DFT results

With r2SCAN, we obtain for La<sub>3</sub>LuS<sub>6</sub> (P3m1, no. 156) a lowest optical phonon at the zone centre (negative if imaginary) of 47.71 cm⁻¹, a mean electronic relative permittivity of 6.328, a long-wavelength refractive index (mean over directions) of 2.515 and a birefringence (extraordinary less ordinary index) of -0.038.
Calculations on BiFeO<sub>6</sub>PbSr (F-43m, no. 216) (in the unit cell of SrPbFeNbO<sub>6</sub>) with PET-OMat-S (machine-learned potential) yield a lowest optical phonon at the zone centre (negative if imaginary) of -189.7 cm⁻¹.
With r2SCAN, we obtain for CMgZr<sub>3</sub> (Pm-3m, no. 221) a lowest optical phonon at the zone centre (negative if imaginary) of 176.6 cm⁻¹.
With rVV10, we obtain for S<sub>3</sub>Se<sub>2</sub>TeZr<sub>3</sub> (Cm, no. 8) (under biaxial strain of +1.5% in the (001) plane) a lowest optical phonon at the zone centre (negative if imaginary) of 53.18 cm⁻¹.